Computed values

At the HSE06-D3(BJ)//r2SCAN+rVV10 with a CCSD(T) cluster correction level, the etch step (*O)2SiF2 + HF(g) + NH3(g) → (*O)SiF3 + *OH + NH3(g) (HF breaking the Si-O back bond, with NH3 as the proton's relay; once the site has reacted with 1 HF) on α-quartz SiO2(10-10) with 7.6 vicinal silanols per nm² (1.31 nm² cell) (remark: r2SCAN+rVV10 missed its lab check on barriers; a lower path may exist) shows a transition-state energy minus the sum of the isolated reactant energies of -0.37 eV and a reverse barrier from an intermediate of 0.15 eV.
At the DFT-HSE06 level, a defect pair of Hf-site Si and Hf-site Zr in monoclinic hafnium oxide (charge -1, spin 1/2, about C1 symmetry, nucleus: Si with 3 O at 1.67 to 1.70 Å, part of the defect and with the most spin) shows an integrated spin magnetization in the atom's Voronoi volume of 0.611 electrons, a PAW-sphere s spin population of the atom of 0.186 electrons, a PAW-sphere p spin population of the atom of 0.175 electrons and a d-projected spin magnetization within the atom's PAW sphere of 0.006 electrons.